Calculated properties

* MgF2 (110) [P42/mnm]/ZrSiO4 (100) [I41/amd] heterostructure: r2SCAN+rVV10 with HSE06 band edges VBO (MgF2 relative to ZrSiO4) -1.63 eV, CBO (MgF2 relative to ZrSiO4) 1.51 eV
* Co2MnSn (110) [Fm-3m]/AlAs (110) [F-43m] interface: r2SCAN+rVV10 shortest distance across the interface 2.34 Å, interfacial dipole energy 0.344 eV